Simulation summary

| crystal | symmetry | case | method | remark | result |
|---|---|---|---|---|---|
| Ba₂Al₄Si₃Ge | C222 | Sn_Si (5-fold site), 1 in 9 | DFT-PBEsol | - | DOS within ~0.4 eV of E_F 0.350 states/eV per atom |
| A15 Ta3Au | Pm-3n | V substituting for Au, 1 in 8 | DFT-PBEsol | - | DOS within ~0.4 eV of E_F 1.010 states/eV per atom |
| Zr₂CoNi | P2₁/m | Al_Co, 25% Al | DFT-PBEsol | - | DOS within ~0.4 eV of E_F 0.816 states/eV per atom |
| Ba₈RhPtAg₂ | P2/m | neutral V_Ba (next to 2 Ag and 1 Rh), 24-atom cell | r2SCAN+SOC | - | DOS within ~0.4 eV of E_F 0.668 states/eV per atom |
| In₆AsSb₅ | Amm2 | neutral V_Sb (next to 6 In and 2 Sb), 24-atom cell | DFT-HSE06 | - | DOS within ~0.4 eV of E_F 0.325 states/eV per atom |
| Ce₂Cu₂In | P4/mbm | - | DFT-r2SCAN | doubtful: the average over energy may be far from the value at the Fermi level itself, and can even change the other way | DOS within ~0.4 eV of E_F 3.564 states/eV per atom |
| Ta₄Ni₃PtSi₄ | P-43m | - | DFT-PBEsol | - | DOS within ~0.4 eV of E_F 0.822 states/eV per atom; mixing enthalpy with respect to F-43m TaPtSi and F-43m TaNiSi -2.277 meV per atom |
| CaYPd₅Si₂ | P4/mmm | - | MS1 | - | DOS within ~0.4 eV of E_F 0.436 states/eV per atom |
| V₁₀Ge₇ | P-31m | neutral Geᵢ, 34-atom cell | DFT-r2SCAN | - | DOS within ~0.4 eV of E_F 0.750 states/eV per atom |
| ScAg5 | P4/mmm | Zn substituting for Ag (next to 9 Ag and 1 Sc), 1 in 20 | MS-PBEl | - | DOS within ~0.4 eV of E_F 0.402 states/eV per atom |
| Be₁₂Pd | I4/mmm | neutral Hᵢ, 52-atom cell | DFT-PBEsol | - | DOS within ~0.4 eV of E_F 0.154 states/eV per atom |
| YScSe₂ | P-3m1 | - | DFT-PBEsol | - | DOS within ~0.4 eV of E_F 0.634 states/eV per atom |
| CaMgSn6 | P4/mmm | - | HSEsol | - | DOS within ~0.4 eV of E_F 0.397 states/eV per atom |
| Cr3Si-type Nb₃Si | - | Mg_Nb, 1 in 24 | DFT-PBEsol | - | DOS within ~0.4 eV of E_F 0.902 states/eV per atom |
| alpha-Ta₂C | - | - | mBEEF | - | DOS within ~0.4 eV of E_F 0.259 states/eV per atom |
| 6R-TaSe₂ | R3m | - | DFT (LDA) | - | DOS within ~0.4 eV of E_F 0.537 states/eV per atom |
| ScPtGa | P-6m2 | neutral Bᵢ, 36-atom cell | DFT-HSE06 | doubtful: the cells may differ in a second way, such as a distortion that only some of them made, so their differences needn't come from the stated change | DOS within ~0.4 eV of E_F 0.355 states/eV per atom |
| ZrAuCu4 | F-43m | neutral Cu vacancy, 24-atom cell | r2SCAN-L | - | DOS within ~0.4 eV of E_F 0.432 states/eV per atom |
| SnGe₃ | P-1 | In_Sn (next to 2 Ge and 2 Sn), 1 in 8 | DFT-HSE06 | - | DOS within ~0.4 eV of E_F 0.084 states/eV per atom |
| Nb₁₅In | Pm-3m | neutral In_Nb (site 2 of 4), 32-atom cell | N12 | - | DOS within ~0.4 eV of E_F 1.070 states/eV per atom |
| Ga₃AlN₂Sb₂ | P1 | neutral V_Sb (next to 2 Al, 2 Ga and 4 Sb), 32-atom cell | DFT-HSE06 | - | DOS within ~0.4 eV of E_F 0.138 states/eV per atom |
| ScRuGa5 | P4/mmm | neutral O interstitial, 28-atom cell | DFT-r2SCAN | - | DOS within ~0.4 eV of E_F 0.335 states/eV per atom |
| TiRu3RhAl3 | P4mm | Hf substituting for Ti, 1 in 4 | DFT-PBEsol | - | DOS within ~0.4 eV of E_F 0.545 states/eV per atom |
| Ca₅Pb₃ | P6₃/mcm | - | r2SCAN+SOC | - | DOS within ~0.4 eV of E_F 0.547 states/eV per atom |
| γ-MoC | P-6m2 | P_C, 1 in 18 | GAM | - | DOS within ~0.4 eV of E_F 0.238 states/eV per atom |
| Zr2V3W | R-3m | - | DFT-PBEsol | - | DOS within ~0.4 eV of E_F 1.398 states/eV per atom; G_H 36.94 GPa; VRH Young's modulus 103.4 GPa; elastic modulus C11 210.9 GPa; elastic modulus C12 136.2 GPa; elastic modulus C13 153.6 GPa |
| Ti₃Pd | Pm-3n | Ag_Pd, 1 in 8 | DFT-HSE06 | - | DOS within ~0.4 eV of E_F 0.852 states/eV per atom |
| Mg₂ZrPt₃ | P-3m1 | In_Mg (site 3 of 3), 1 in 12 | DFT-HSE06 | - | DOS within ~0.4 eV of E_F 0.387 states/eV per atom |
| Y₅Sn₃ | P6₃/mcm | - | DFT (LDA) | - | DOS within ~0.4 eV of E_F 0.714 states/eV per atom |
| Ti₈Al₂C₃N₃ | P-3m1 | Ga_Al, 12.5% Ga | DFT-PBEsol | - | DOS within ~0.4 eV of E_F 0.321 states/eV per atom |
| KNi₂Sb₂P₂ | Immm | Al_Ni, 12.5% Al | DFT-PBEsol | - | DOS within ~0.4 eV of E_F 0.377 states/eV per atom |
| Sc₃Pd₄Ag | R-3m | Ni_Pd (next to 3 Ag, 6 Pd and 5 Sc), 1 in 16 | DFT-r2SCAN | - | DOS within ~0.4 eV of E_F 0.567 states/eV per atom |